First-principles data

α-Al2O3(0001) slab with a fluorinated surface holding 10.2 F per nm², ligand transfer F* + HI → I* + HF, which hands I to a top Al atom (originally bonded to 2 O and 2 F), surface unit cell of 1.37 nm²
functional: r2SCAN+rVV10
remark: the starting site has a lower form
transition-state Bader charge of the reacting Al atom: 2.56 e
transition-state Bader charge of the reacting F atom: -0.79 e
transition-state Bader charge of the reacting H atom: 0.51 e
transition-state Bader charge of the reacting I atom: -0.50 e

solid Cr(C9H10S)(CO)3 (C9H10S has SMILES CC1SCc2ccccc21), molecular crystal, space group P21, 2 formula units per primitive cell
functional: rev-vdW-DF2
remark: this method missed its lab check on differences between like compounds; probably too high, as the crystal has no thermal expansion or disorder
molar sublimation entropy Δ_subS_m(298 K, 1 bar): 221 J/(mol K)

amorphous SiO2 (densified), reaction Si-O + HCl → Si-Cl + H-O of one molecule with one Si-O bond, for one 1.65 Å Si–O bond selected for low product energy, attacked Si coordinated by 4 O, leaving O by 2 Si, Si–O–Si angle 123°
functional: PBE0-D3(BJ) on r2SCAN+rVV10 geometries
remark: the same calculation in r2SCAN+rVV10 missed its lab check on reaction energies; the glass is a bond-switching model
reaction energy relative to the gas-phase molecule and the pristine glass (negative = exothermic): -0.33 eV

interstitially dissolved nitrogen just under the stepped (211) face of rhodium, 4 N adatoms per cell (5.6 nm⁻²), the most weakly bound one moved to its preferred site between 2.15 and 4.3 Å deep while the rest remain adsorbed
functional: rev-vdW-DF2
remark: this method missed its lab check on pure metals; reference state: metastable, as a structure with two adatoms bonded lies lower
relative energy vs. surface N: 1.64 eV

baddeleyite (zirconia), Pt_Zr, total spin moment of 0 μB in the 0 charge state and 1 μB in the -1 charge state
functional: DD-r2SCAN
remark: one charge is never the lowest (negative U); such values missed their lab check
vertical luminescence energy for conduction-band electron capture, initial defect charge 0: 0.93 eV
vertical absorption energy for exciting an electron from the defect at charge -1 to the conduction band: 3.94 eV

AlIn3As4 in P-43m, #215, bismuth at the aluminum position, ordered alloy
functional: DFT-HSE06
q_min (lowest stable charge state): 0.00 e

Hf0.5Zr0.5O2 on SiO2 (both amorphous), O atom (bonded to 1 Si at 1.61 Å and 1 Zr at 1.94 Å with an angle of 136°; 2.8 Å from the defect's centre; 0.4 Å into the amorphous SiO2 from the interface) at an O vacancy (charge 0; 0.3 Å into the amorphous Hf0.5Zr0.5O2 from the interface) in a stack
functional: HSE06 ΔSCF
remark: atoms' shifts narrowly missed their lab check; one small model of the interface
O 1s BE shift vs. the same atom without the defect: -0.14 eV

clean (100) surface of MgO, recoil ejection of O from the surface, highest-lying O (5 O-Mg bonds to the surface) kicked 50° from the outward normal at a random open azimuth, 1.41 nm² in-plane cell, 0 K
functional: PBEsol on r2SCAN geometries
remark: not checked against measurements
rigid dissociation energy for loss of neutral O (no atoms relaxed): 9.54 eV